DFT results

barite-type potassium fluoborate, (100) facet, 8.6 Å film | r²SCAN+rVV10 | specific surface energy: 0.36 J m⁻²
InCsBr3 in #225, (110) facet, 16.1 Å film | DFT-r2SCAN | specific surface energy: 0.11 J m⁻²
MgBaSi in #62, (010) facet, 4.8 Å film | DFT-PBEsol | specific surface energy: 0.66 J m⁻²
AlPtTh in #189, (10-10) facet, 18.7 Å film | PET-OMat-S (machine-learned potential) | specific surface energy: 1.32 J m⁻²
Zn4Ag in #12, (001) facet, 16.5 Å film | PET-MAD-S 1.6 (machine-learned potential) | specific surface energy: 0.96 J m⁻²
Cu2AuPd2 in #12, (001) facet, 12.9 Å film | DFT-r2SCAN | specific surface energy: 1.70 J m⁻²
Cu9Ag in #12, (010) facet, 7.2 Å film | PET-MAD-S 1.6 (machine-learned potential) | specific surface energy: 1.63 J m⁻²
Hg2SeTe in #115, (100) facet, 20.2 Å film | PET-MAD-S 1.6+D3(BJ) (machine-learned potential) | specific surface energy: 0.30 J m⁻²
SnIrHf in #216, (110) facet, 6.7 Å film | mBEEF (remark: doubtful: it includes the strain energy of another functional's geometry) | specific surface energy: 1.75 J m⁻²
AgCo in #164, (10-10) facet, 7.0 Å film | MACE-MPA-0 (machine-learned potential) | specific surface energy: 0.94 J m⁻²
Ca7Pd2Au2 in Imm2, (010) surface, 15.2 Å film | GAM (remark: doubtful: it includes the strain energy of another functional's geometry) | specific surface energy: 0.83 J m⁻²
VCsSSe2 in #2, (010) facet, 13.1 Å film | DFT-HSE06 (remark: doubtful: the reference from which the result counts may be unsound) | specific surface energy: 0.07 J m⁻²
WZn2MgN4 in #121, (100) facet, 7.0 Å film | PET-OMat-S (machine-learned potential) | specific surface energy: 2.06 J m⁻²
Ti5Si in #155, (10-10) facet, 4.3 Å film | DFT-HSE06 (remark: doubtful: it includes the strain energy of another functional's geometry) | specific surface energy: 2.05 J m⁻²
CaLa2ZrO6 in P21/c, (010) surface, 12.0 Å film | SG4 (remark: doubtful: it includes the strain energy of another functional's geometry) | specific surface energy: 0.96 J m⁻²
GdKTe2 in #166, (10-10) facet, 7.7 Å film | HSE12 (remark: doubtful: it includes the strain energy of another functional's geometry) | specific surface energy: 0.61 J m⁻²
RhFeTi4 in #123, (110) facet, 6.4 Å film | DFT-r2SCAN | specific surface energy: 2.24 J m⁻²
Sn3CuBa in #107, (100) facet, 9.8 Å film | HSE12 (remark: doubtful: it includes the strain energy of another functional's geometry) | specific surface energy: 0.50 J m⁻²
MoWNb2 in #225, (110) facet, 9.0 Å film | DFT-HSE06 (remark: doubtful: it includes the strain energy of another functional's geometry) | specific surface energy: 2.93 J m⁻²
InPdPtLa in #186, (10-10) facet, 8.0 Å film | r²SCAN+SOC | specific surface energy: 1.39 J m⁻²
CoY3Te in #11, (110) facet, 10.4 Å film | DFT (LDA) (remark: doubtful: it includes the strain energy of another functional's geometry) | specific surface energy: 1.33 J m⁻²
LaBa3O4 in #139, (100) facet, 13.4 Å film | SevenNet-l3i5 (machine-learned potential) | specific surface energy: 0.02 J m⁻²
ScCuSe2 in C2/m, (110) surface, 11.1 Å film | DFT-r2SCAN | specific surface energy: 0.62 J m⁻²
ZnCd2SSe2 in #36, (110) facet, 6.2 Å film | DFT-PBEsol | specific surface energy: 0.60 J m⁻²